Computed values

crystal; case; functional; remark; result
H-passivated 4H-SiC(000-1); reaction SiH2(g) + H* → SiH3* (insertion in a surface bond) at a surface C atom, A = 0.98 nm² per surface cell; ωB97M-V//r²SCAN+rVV10 with a CCSD(T) cluster correction; "not checked against measurements; a structure isn't fully relaxed"; "adsorption energy before reaction (negative if bound) -0.35 eV; reaction energy ΔE, separated reactants → product -2.85 eV"
bare TiN(100); "MoF6 adsorbed on a full inhibitor layer of pyridine (bound by pyridine → C5H4N* + ½ H2; 4.5 per nm²), less one molecule per cell,, 1.78 nm² cell, gas at 10 Pa"; transition-state theory on rev-vdW-DF2//r²SCAN+rVV10; "not checked against measurements; it binds more strongly between the inhibitors; its electronic state is in doubt; the adsorbed precursor is ionized, so this holds only at about one per cell; with estimated vibrations"; log10 of the fractional coverage of physisorbed or chemisorbed intact molecules in equilibrium with the gas at 400 °C, not counting reactions 0.0